At the AM05 level, Co1 Ni1 Pt2 [Pmmm] shows a density of states within about 0.4 eV of the Fermi level of 1.291 states/eV per atom, a spin polarisation near the Fermi level of -41.15 % and a largest spin moment on one atom of 1.856 μB. According to r²SCAN, Ge2 Mo1 Si2 W1 [Cmmm] (superlattice period 1 + 1) has a density of states within about 0.4 eV of the Fermi level of 0.153 states/eV per atom.